Calculated properties

Compound  Case  Functional  Remark  Result
amorphous InGaZnO4 (cooled at 3 K/ps)  O atom (bonded to 2 In, 1 Ga and 1 Zn; 3.83 Å from the defect) at interstitial H (charge -1; as a hydroxyl; nearest metals Zn at 2.5 Å, Zn at 2.6 Å, Ga at 2.7 Å, Zn at 2.8 Å and Ga at 3.2 Å)  LAK on r2SCAN geometries  such values missed their lab check; a learned potential made the glass; metals trap two of the electrons, and in HSE06 such forms are almost never as stable as charge +1; includes a lasting rearrangement of the glass; the sign means little, as η is near 1  nuclear quadrupole coupling constant C_Q of ¹⁷O 3.46 MHz
amorphous In-Zn oxide (In:Zn = 1:5)  O atom (bonded to 4 Zn at 1.91 to 2.13 Å), defect-free, quenched sample 2  DFT (r2SCAN)  such values missed their lab check; a learned potential made the glass  nuclear quadrupole coupling constant C_Q of ¹⁷O 2.86 MHz; quadrupole asymmetry parameter η 0.89
amorphous In-Ga-Zn oxide (In:Ga:Zn = 5:1:3)  O atom (bonded to 2 In and 2 Zn; 3.26 Å from the defect) at an O vacancy (charge +2; the missing O was bonded to 2 In and 2 Zn; nearest metals Zn at 2.3 Å, In at 2.6 Å, Zn at 2.8 Å, In at 2.8 Å and Ga at 3.1 Å)  DFT (r2SCAN)  such values missed their lab check; a learned potential made the glass; includes a lasting rearrangement of the glass  nuclear quadrupole coupling constant C_Q of ¹⁷O 3.18 MHz; quadrupole asymmetry parameter η 0.39
amorphous In-Ga-Zn oxide (In:Ga:Zn = 1:1:2)  O atom (bonded to 1 In, 1 Ga and 1 Zn; 3.44 Å from the defect) at interstitial H (charge +1; as a hydroxyl; nearest metals Ga at 2.4 Å, Ga at 2.6 Å, In at 2.8 Å, Zn at 3.1 Å and In at 3.3 Å)  DFT (r2SCAN)  such values missed their lab check; a learned potential made the glass  nuclear quadrupole coupling constant C_Q of ¹⁷O 4.07 MHz; quadrupole asymmetry parameter η 0.80
amorphous 1:4:1 indium-gallium-zinc oxide  O atom (bonded to 2 In, 1 Ga and 1 Zn; 3.46 Å from the defect) at an O vacancy (charge +2; the missing O was bonded to 1 In and 2 Ga; nearest metals In at 2.2 Å, Ga at 2.7 Å, Ga at 2.8 Å, In at 3.3 Å and Ga at 3.5 Å)  DFT (r2SCAN)  such values missed their lab check; a learned potential made the glass  nuclear quadrupole coupling constant C_Q of ¹⁷O -3.84 MHz; quadrupole asymmetry parameter η 0.48
amorphous In-Ga-Zn oxide (In:Ga:Zn = 2:1:2)  O atom (bonded to 1 In, 1 Ga and 1 Zn at 1.82 to 2.10 Å), defect-free, quenched sample 1  HSE06 on r2SCAN geometries  such values missed their lab check; a learned potential made the glass  nuclear quadrupole coupling constant C_Q of ¹⁷O 4.19 MHz
amorphous 4:1:1 indium-gallium-zinc oxide  O atom (bonded to 2 In, 1 Ga and 1 Zn; 3.65 Å from the defect) at an O vacancy holding one H (charge -1; as H on metal; the missing O was bonded to 3 In and 1 Ga; nearest metals In at 2.2 Å, In at 2.2 Å, Ga at 2.6 Å, In at 2.9 Å and In at 3.0 Å)  LAK on r2SCAN geometries  such values missed their lab check; a learned potential made the glass; metals trap two of the electrons, and in HSE06 such forms are almost never as stable as charge +1; includes a lasting rearrangement of the glass  nuclear quadrupole coupling constant C_Q of ¹⁷O 1.72 MHz
amorphous 2:1:1 indium-gallium-zinc oxide  O atom (bonded to 1 Ga and 2 Zn; 3.99 Å from the defect) at interstitial H (charge +1; as a hydroxyl; nearest metals In at 2.6 Å, In at 2.7 Å, In at 2.7 Å, Zn at 2.8 Å and Ga at 3.2 Å)  DFT (r2SCAN)  such values missed their lab check; a learned potential made the glass  nuclear quadrupole coupling constant C_Q of ¹⁷O -4.72 MHz; quadrupole asymmetry parameter η 0.80
amorphous 5:1:6 indium-gallium-zinc oxide  O atom (bonded to 4 In at 2.12 to 2.21 Å), defect-free, quenched sample 2  DFT (r2SCAN)  such values missed their lab check; a learned potential made the glass  nuclear quadrupole coupling constant C_Q of ¹⁷O 1.82 MHz; quadrupole asymmetry parameter η 0.78
In2O3 (amorphous)  O atom (bonded to 3 In at 2.05 to 2.07 Å), defect-free, quenched sample 3  LAK on r2SCAN geometries  such values missed their lab check; a learned potential made the glass  nuclear quadrupole coupling constant C_Q of ¹⁷O 3.18 MHz
amorphous 1:3:2 indium-gallium-zinc oxide  O atom (bonded to 2 Ga and 1 Zn; 3.53 Å from the defect) at interstitial H (charge +1; as a hydroxyl; nearest metals Ga at 2.4 Å, Zn at 2.5 Å, Ga at 2.9 Å, In at 3.0 Å and In at 3.0 Å)  DFT (r2SCAN)  such values missed their lab check; a learned potential made the glass  nuclear quadrupole coupling constant C_Q of ¹⁷O 5.98 MHz; quadrupole asymmetry parameter η 0.49
amorphous In-Zn-O with In:Zn = 1:3  O atom (bonded to 1 In and 3 Zn; 3.42 Å from the defect) at interstitial H (charge +1; as a hydroxyl; nearest metals Zn at 2.4 Å, Zn at 2.4 Å, Zn at 2.5 Å, Zn at 2.9 Å and Zn at 2.9 Å)  HSE06 on r2SCAN geometries  such values missed their lab check; a learned potential made the glass  nuclear quadrupole coupling constant C_Q of ¹⁷O 4.80 MHz
Ga2O3 (amorphous)  O atom (bonded to 3 Ga; 3.15 Å from the defect) at interstitial H (charge -1; as H on metal; nearest metals Ga at 1.6 Å, Ga at 2.1 Å, Ga at 2.8 Å, Ga at 2.8 Å and Ga at 3.5 Å)  HSE06 on r2SCAN geometries  such values missed their lab check; a learned potential made the glass; usually not the lowest form at this charge  nuclear quadrupole coupling constant C_Q of ¹⁷O 5.94 MHz
amorphous 1:3:6 indium-gallium-zinc oxide  O atom (bonded to 4 Zn at 1.91 to 2.21 Å), defect-free, quenched sample 1  DFT (r2SCAN)  such values missed their lab check; a learned potential made the glass  nuclear quadrupole coupling constant C_Q of ¹⁷O 3.20 MHz; quadrupole asymmetry parameter η 0.64
amorphous Ga-Zn oxide (Ga:Zn = 2:1)  O atom (bonded to 3 Ga at 1.82 to 2.20 Å), defect-free, quenched sample 2  DFT (r2SCAN)  such values missed their lab check; a learned potential made the glass; the sign means little, as η is near 1  nuclear quadrupole coupling constant C_Q of ¹⁷O -4.69 MHz; quadrupole asymmetry parameter η 0.96
amorphous In-Ga-Zn oxide (In:Ga:Zn = 1:1:4)  O atom (bonded to 1 In, 1 Ga and 2 Zn; 2.67 Å from the defect) at interstitial H (charge +1; as a hydroxyl; nearest metals Zn at 2.4 Å, Ga at 2.5 Å, Zn at 2.7 Å, Zn at 2.7 Å and Zn at 2.7 Å)  LAK on r2SCAN geometries  such values missed their lab check; a learned potential made the glass; includes a lasting rearrangement of the glass  nuclear quadrupole coupling constant C_Q of ¹⁷O 3.29 MHz
amorphous 1:2:1 indium-gallium-zinc oxide  O atom (bonded to 1 In, 1 Ga and 2 Zn at 1.87 to 2.36 Å), defect-free, quenched sample 2  LAK on r2SCAN geometries  such values missed their lab check; a learned potential made the glass  nuclear quadrupole coupling constant C_Q of ¹⁷O -2.36 MHz
amorphous In-Ga-O with In:Ga = 1:1  O atom (bonded to 2 In and 1 Ga at 1.84 to 2.20 Å), defect-free, quenched sample 4  r2SCAN with semicore states  such values missed their lab check; a learned potential made the glass  nuclear quadrupole coupling constant C_Q of ¹⁷O 2.75 MHz
amorphous Ga-Zn-O with Ga:Zn = 1:2  O atom (bonded to 4 Zn; 2.94 Å from the defect) at an O vacancy holding one H (charge +1; as H on metal; the missing O was bonded to 1 Ga and 3 Zn; nearest metals Ga at 1.8 Å, Zn at 1.9 Å, Zn at 2.4 Å, Zn at 3.0 Å and Zn at 3.2 Å)  HSE06 on r2SCAN geometries  such values missed their lab check; a learned potential made the glass  nuclear quadrupole coupling constant C_Q of ¹⁷O 2.34 MHz
amorphous 2:2:1 indium-gallium-zinc oxide  O atom (bonded to 4 In; 3.46 Å from the defect) at interstitial H (charge -1; as a hydroxyl; nearest metals Ga at 2.7 Å, In at 2.7 Å, In at 2.8 Å, In at 2.9 Å and In at 3.1 Å)  LAK on r2SCAN geometries  such values missed their lab check; a learned potential made the glass; metals trap two of the electrons, and in HSE06 such forms are almost never as stable as charge +1  nuclear quadrupole coupling constant C_Q of ¹⁷O 2.65 MHz
amorphous 3:1:2 indium-gallium-zinc oxide  O atom (bonded to 1 In and 2 Ga at 1.83 to 2.16 Å), defect-free, quenched sample 7  LAK on r2SCAN geometries  such values missed their lab check; a learned potential made the glass  nuclear quadrupole coupling constant C_Q of ¹⁷O 5.01 MHz
amorphous 4:2:3 indium-gallium-zinc oxide  O atom (bonded to 3 In and 1 Ga; 2.91 Å from the defect) at an O vacancy (charge +2; the missing O was bonded to 2 In, 1 Ga and 1 Zn; nearest metals Zn at 1.8 Å, Ga at 2.5 Å, In at 2.6 Å, In at 2.7 Å and Zn at 3.5 Å)  DFT (r2SCAN)  such values missed their lab check; a learned potential made the glass; the structure isn't a minimum in HSE06  nuclear quadrupole coupling constant C_Q of ¹⁷O 2.48 MHz; quadrupole asymmetry parameter η 0.48